First-principles data

Crystal; Space group; Theory; Remark; Mean electron effective mass [electron masses]
AlGa2Si3P3; Cm; BEEF-vdW; doubtful; 0.35